Simulation summary

[r²SCAN with semicore states] amorphous In-Ga oxide (In:Ga = 2:1), O atom (bonded to 1 In and 2 Ga at 1.83 to 2.17 Å), defect-free, quenched sample 1 (remark: such values missed their lab check; a learned potential made the glass): ¹⁷O QCC (C_Q) = 5.87 MHz
[r²SCAN+rVV10//rev-vdW-DF2] the reaction Rh(EtCp)(cod)(g) + 30 H2O(g) → Rh(s) + 15 CO2(g) + 81/2 H2(g), cod: 1,5-cyclooctadiene (remark: this method missed its lab check, putting depositions too far uphill): ZPE-uncorrected reaction energy (electronic energies only) = 18.01 eV, Gibbs free energy change at 200 °C for gaseous reactants and products each at 1 bar = -1.96 eV, Gibbs free energy change at 300 °C for gaseous reactants and products each at 1 bar = -4.62 eV, Gibbs free energy change at 400 °C for gaseous reactants and products each at 1 bar = -7.39 eV
[r2SCAN] diamond cubic Si (Fd-3m), substitutional Pt dopant next to the Na interstitial, total magnetic moment 1 μB for q = +2 and 0 μB for q = +1 (remark: the spin is unsure; the pair isn't bound at some charges; one charge would lose its carrier to a band; the carrier changes its orbital on the way; from an extrapolated curve; such barriers missed their lab check, and real ones can be far lower): classical barrier for hole capture at charge state +1 (configuration-coordinate diagram) = 0.10 eV
[r²SCAN+rVV10//rev-vdW-DF2] MoF4 on a tetragonal MoSi2(110) surface terminated by both Mo and Si atoms (remark: the same calculation in rev-vdW-DF2 missed its lab check on binding energies): Gibbs free energy change on adsorption (harmonic) at 200 °C and 10 Pa = -2.53 eV, Gibbs free energy change on adsorption (harmonic) at 300 °C and 10 Pa = -2.23 eV, Gibbs free energy change on adsorption (harmonic) at 400 °C and 10 Pa = -1.93 eV
[rev-vdW-DF2] SiO2 (amorphous, surface OH: 4.1 nm⁻²), band of the antisymmetric Si-O stretch of O bonded to two Si (one mode per cell) at the reacting site after the step O-H* + SiMe3Cl → O-SiMe3* + HCl, cell covering 1.5 square nanometres (remark: such values missed their lab check in r2SCAN+rVV10; one small patch, and a learned potential made the glass; the product may have lower forms): harmonic vibrational frequency = 1096 1/cm
[LDA] wurtzite AlN doped with Sc (25% of all cation sites), with the dopants filling adjacent c-planes in sequence, fully relaxed Al36Sc12N48 supercell (remark: the same calculation in r2SCAN+rVV10 missed its lab check): k_t^2 = 8.1 %
[PBE0-D3(BJ)//ωB97X-D3(BJ)] production of OH⁻ plus HfCl(OH)2 by dissociative attachment of a free electron to vapor-phase HfCl(OH)3 (remark: not checked against measurements): 0 K thermochemical limit for the reaction = 3.95 eV
[ωB97M-V/SMD//B3LYP-D4 with no outer waters] [Cu(C3H4N2)2(H2O)4]²⁺(aq), octahedral, doublet, ligand bound by 2 ring N, protonated at ring N ×2; ligand, in any protonation state: pyrazole: Cu charge in Knizia's intrinsic atomic orbital scheme = 1.41 e, mean intrinsic atomic orbital charge per pyrazole ligand = 0.14 e, mean q_IAO per H₂O ligand = 0.08 e, IAO charge on the most positive H = 0.441 e, net spin population (α − β) on Cu = 0.76